{"compound": "LiCrS2", "space_group": "No. 164", "system": "same cell size and shape as LiCrSe2", "method": "TASK", "net magnetization [Bohr magnetons per atom]": 0.8}
{"compound": "Mn13CoIr2", "space_group": "No. 123", "method": "MACE-MPA-0 (machine-learned potential)", "bulk modulus B0 [GPa]": 134}
{"compound": "CaSnCl6", "space_group": "No. 148", "method": "GGA-PBEsol", "theoretical min. direct gap [eV]": 2.816}
{"compound": "In2S2Se", "space_group": "No. 166", "method": "PET-MAD-S 1.6+D3(BJ) (machine-learned potential)", "bulk modulus B0 [GPa]": 42}
{"compound": "WMo2CrC4", "space_group": "No. 25", "system": "ordered Pmm2 structure with 44% unlike-atom pairs", "method": "r²SCAN", "unit cell dimension a [Å]": 2.881, "lattice parameter b [Å]": 5.546, "lattice parameter c [Å]": 4.969, "theoretical density [g cm⁻³]": 9.953, "average nearest-neighbour interatomic distance [Å]": 2.136}
{"compound": "Ga2F3", "space_group": "No. 12", "method": "GGA-PBEsol", "electron band mass [m_e]": 0.68}
{"compound": "MnPd5", "space_group": "Amm2", "system": "+1.5% uniaxial strain along [100], other dimensions held", "method": "GGA-PBEsol", "average nearest-neighbour interatomic distance [Å]": 2.720, "shortest Pd nearest-neighbour distance [Å]": 2.715, "maximum first-shell bond length around palladium [Å]": 2.768}
{"compound": "HgCu5", "space_group": "No. 38", "method": "PET-MAD-S 1.6 (machine-learned potential)", "atomic volume [Å³ per atom]": 13}
{"compound": "Ga4AlInN6", "space_group": "No. 65", "system": "uniaxial strain ∥ [001]: +1.6%", "method": "HSE", "atomic volume [Å³ per atom]": 10}
{"compound": "Zr2CoAs2", "space_group": "No. 194", "method": "r²SCAN", "Debye temperature from elastic constants [K]": 407.9}
{"compound": "GaScN2", "space_group": "No. 164", "method": "r2SCAN+rVV10", "second-order elastic constant C33 [GPa]": 297.3, "second-order elastic constant C44 [GPa]": 138.6, "Poisson's ratio (Voigt–Reuss–Hill average)": 0.319, "longitudinal wave speed cL in a polycrystal [km/s]": 7.591, "transverse wave speed cT in a polycrystalline solid [km/s]": 3.913, "Debye temperature from elastic constants [K]": 567.0}
{"compound": "NbWSi3C5", "space_group": "P3m1", "method": "LDA", "electronic density of states near the Fermi level (within about 0.2 eV) [states/eV per atom]": 0.320}